Simulation summary

## NaBaAu$_2$Sb$_2$ (space group P$\bar{3}$m1, No. 164)
r²SCAN+rVV10 results
mass density: 8.10 g/cc
E$_{coh}$ per atom: 3.45 eV atom⁻¹
density of states at the Fermi level: 0.486 per eV per atom

## PbI$_2$ (space group C2/m, No. 12)
r²SCAN+rVV10 results
mass density: 6.31 g/cc
formation energy with respect to competing phases: 10 meV per atom
E$_{coh}$ per atom: 2.73 eV atom⁻¹
expt.: PbI2 (P-3m1): cohesive energy 139.7 kcal/mol; PbI2 (hexagonal (brucite type), P-3m1): density 6.16 g/cm³

## Ba(N$_3$)F (space group P6$_3$/mmc, No. 194)
PBEsol results
mass density: 3.45 g/cc

## AgScS$_2$ (space group P$\bar{3}$m1, No. 164)
r²SCAN+rVV10 results
mass density: 4.75 g/cc
formation energy with respect to competing phases: -15 meV per atom
E$_{coh}$ per atom: 4.82 eV atom⁻¹